Calculations on LaFeGe3 in I4mm with r2SCAN meta-GGA yield a La 5d partial density of states at the Fermi level per eV per La atom of 0.22, a La 4f partial density of states at the Fermi level per eV per La atom of 0.074, a Fe 3d partial density of states at the Fermi level per eV per Fe atom of 0.56, a Ge 4s partial density of states at the Fermi level per eV per Ge atom of 0.037 and a Ge 4p partial density of states at the Fermi level per eV per Ge atom of 0.19.

With r2SCAN meta-GGA, we obtain for SrYNi2In4 in Amm2 a strontium electric field gradient (V_zz) of 3.59 ×10²¹ V/m², an electric field gradient asymmetry η at the strontium nucleus of 0.75, a Sr quadrupolar coupling magnitude of 26.5 MHz, a highest-frequency Sr NQR line of 4.21 MHz, an yttrium electric field gradient (V_zz) of 6.60 ×10²¹ V/m² and an electric field gradient asymmetry η at the yttrium nucleus of 0.95.

With r2SCAN meta-GGA, we obtain for BaRu4Ge4 in I4/m a minimum Ru–Ge interatomic distance of 2.42 Å and a minimum Ba–Ge interatomic distance of 3.50 Å.

With r2SCAN meta-GGA, we obtain for Ca6Ni2Bi in Immm a Ni–Ni nearest-neighbor distance of 2.27 Å, a minimum Ca–Ni interatomic distance of 2.89 Å and a minimum Ca–Bi interatomic distance of 3.23 Å.

With r2SCAN meta-GGA, we obtain for PuOs2Si2 in I4/mmm a L* (CIELAB colour) of 71, an a* coordinate in CIELAB color space of 3, a colour coordinate b* of 0.00 and a C* (CIELAB color) of 3.

Calculations on Sc5TiIr6 in Immm with r2SCAN meta-GGA yield a DOS(E_F) (with SOC) of 0.61 per eV per atom and a spin-orbit-corrected cohesive energy E_coh of 6.31 eV per atom.

With r2SCAN+rVV10, we obtain for In2ZrS3 in P21/m an elastic stiffness C11 of 37.3 GPa, an elastic stiffness C12 of 8.0 GPa, an elastic stiffness C13 of 21.2 GPa, an elastic stiffness C22 of 84.8 GPa, an elastic stiffness C23 of 13.3 GPa and an elastic stiffness C33 of 39.2 GPa.

With r2SCAN meta-GGA, we obtain for Ti6NbIr5 in Immm a DOS(E_F) (with SOC) of 0.45 per eV per atom and a spin-orbit-corrected cohesive energy E_coh of 6.38 eV per atom.

With r2SCAN shifted to the HSE06 gap, we obtain for CoC4N6 in Pnnm a static refractive index n(0) of 1.72, an optical permittivity ε_opt of 2.95, a RI at 589 nm of 1.75, a birefringence in the long-wavelength limit of 0.496, a refractive-index anisotropy at 589 nm of 0.524 and an Abbe number V_d of 35.

With r2SCAN meta-GGA, we obtain for La4Ni3Pd in Pmm2 a volume-specific absorption cross-section σ_abs/V of a small sphere in H₂O (400–700 nm) of 16 μm²/μm³ and a volume-specific absorption cross-section σ_abs/V of a small sphere in H₂O (700–1350 nm) of 5.7 μm²/μm³.

With r2SCAN+U, we obtain for NaEuCu2F8 in I422 a Cu quadrupolar coupling magnitude of 90.1 MHz, a highest-frequency Cu NQR line of 45.1 MHz, a fluorine electric field gradient (V_zz) of 8.19 ×10²¹ V/m² and an electric field gradient asymmetry η at the fluorine nucleus of 0.32.

Calculations on FeV2S4 in C2/m with r2SCAN meta-GGA yield a density of 4.08 g/cm3.

Calculations on Ag4Al5 in Cm with r2SCAN meta-GGA yield a volume-specific absorption cross-section σ_abs/V of a small sphere in H₂O (400–700 nm) of 8.6 μm²/μm³ and a volume-specific absorption cross-section σ_abs/V of a small sphere in H₂O (700–1350 nm) of 2.3 μm²/μm³.

Calculations on CaCrP2O7 in P-1 with r2SCAN+U yield an elastic stiffness C45 of -2.8 GPa, an elastic stiffness C46 of 6.4 GPa and an elastic stiffness C56 of 2.8 GPa.

Calculations on Ti5GaSb3 in P63/mcm with r2SCAN meta-GGA yield an elastic shear modulus of 75.9 GPa, a Young's modulus of 189 GPa, a lateral contraction ratio ν of 0.25, a density of 6.98 g/cm3, a B of 124 GPa and a universal anisotropy index A^U of 0.08.

Calculations on Sc2Nb2C3 in C2/m with r2SCAN meta-GGA yield a number of 3d electrons per scandium atom in filled states of 1.8, a normalized first moment of the occupied Sc 3d projected density of states about E_F of -2.30 eV, a number of 4d electrons per niobium atom in filled states of 3.9, a number of 2p electrons per carbon atom in filled states of 3.3 and a normalized first moment of the occupied C 2p projected density of states about E_F of -3.35 eV.

With r2SCAN+U, we obtain for Na2CoCl4 in Pnma an elastic shear modulus of 8.4 GPa, a Young's modulus of 22.0 GPa, a lateral contraction ratio ν of 0.31, a density of 2.33 g/cm3, a B of 18.8 GPa and a universal anisotropy index A^U of 0.28.

Calculations on RbLaPtO3 in C2/m with r2SCAN with spin–orbit coupling yield a spin-splitting energy ΔE (VB) of 0.00 meV, a spin-splitting parameter α of the valence band of 0.00 eV Å, a spin-orbit-induced spin splitting in the conduction band of 0.00 meV and a conduction band spin splitting parameter α_c of 0.00 eV Å.

Calculations on Yb4Bi3 in I-43d with r2SCAN+rVV10 yield a plasma energy of 1.04 eV, a root mean square (RMS) electron velocity on the Fermi surface of 0.73 ×10⁵ m/s, a ρλ of 63.5 ×10⁻¹⁶ Ω m² and a degree of transport spin polarisation of 33 %.

With r2SCAN meta-GGA, we obtain for Nd2Ru3Ge5 in Ibam a number of 5d electrons per neodymium atom in filled states of 2.2, a normalized first moment of the occupied Nd 5d projected density of states about E_F of -2.76 eV, a number of 4d electrons per ruthenium atom in filled states of 7.5, a normalized first moment of the occupied Ru 4d projected density of states about E_F of -2.40 eV, a number of 4s electrons per germanium atom in filled states of 1.3 and a normalized first moment of the occupied Ge 4s projected density of states about E_F of -9.05 eV.

Calculations on C9H13CuN4S4 in P-1 with r2SCAN with spin–orbit coupling yield a spin-splitting energy ΔE (VB) of 0.00 meV, a spin-splitting parameter α of the valence band of 0.00 eV Å, a spin-orbit-induced spin splitting in the conduction band of 0.00 meV and a conduction band spin splitting parameter α_c of 0.00 eV Å.

Calculations on CdZrF6 (cadmium hexafluorozirconate) in Fm-3m with HSE06 hybrid DFT yield a calculated E_g^dir of 8.60 eV and a calculated band gap including spin-orbit coupling of 8.17 eV.

Calculations on C6H10Ba2O12S2 in P21/m with r2SCAN+rVV10 shifted to the HSE06 gap yield a principal refractive index at 589 nm (axis inclined 32° to c) of 1.59, a refractive index n at 36° from [100] (λ = 589 nm) of 1.75 and a n (E ∥ b, λ = 589 nm) of 1.85.

With r2SCAN+rVV10, we obtain for Y5Bi3 in P63/mcm a calculated band gap of 0.00 eV.